Computed values

| compound | space group | system | theory | result |
|---|---|---|---|---|
| rutile ZnF2 | - | +1.5% shear deformation between [001] and [100] | PBE | energy relative to the unstrained cell 0.270 meV/atom; shear stress 0.476 GPa |
| CoAuNi2Si4 | Pm | -1% equibiaxial strain in (001) | PET-OMAD-S (machine-learned potential) | energy relative to the unstrained cell 2.050 meV/atom; mean in-plane stress, positive in tension -2.625 GPa |